When an O_C center in rock-salt tantalum carbide (sublattice concentration 1/16) is calculated with r²SCAN (remark: doubtful), the energy of substitution is -2.4 eV.

In experiments on ZrO2 (tetragonal, P42/nmc), the mean surface energy is 0.9 J/m² (powder, nanostructure, surface enthalpy, nanocrystalline, area from XRD crystallite size, oxide melt solution calorimetry). When the (100) facet of zirconia (ZrO2) [No. 137] (7.2-Å-thick slab) is calculated with SevenNet-0 (machine-learned potential), the surface energy is 0.9 J/m^2.

When a sheet of W2MoS3Se3 [Cm] (1 layer) is calculated with PBE+D3(BJ), the ΔE_f is -0.7 eV atom⁻¹.

When Cl substituting for Se (site 4 of 5) in Pt3SSe5 [P3m1] (5% Cl) is calculated with r²SCAN, the DOS within ~0.4 eV of E_F is 0.250 states/eV per atom.

We ran r²SCAN on the (11-20) Sn3CGe2 surface [No. 156] (8.3-Å-thick slab) and found that its surface energy is 0.6 J/m^2.

We ran HSE06@PBE on HfSnO4 [No. 65] and found that its calculated energy gap is 4.2 eV.

We ran r²SCAN on AlGa2As3 [No. 36] and found that its conduction-band effective mass is 0.17 m_0.

In the lab, GeSe2 (amorphous) shows an optical gap of 2.24 eV (298 K, approximate). We ran GGA-PBEsol on cristobalite-like germanium diselenide [No. 122] and found that its calculated energy gap is 1.3 eV.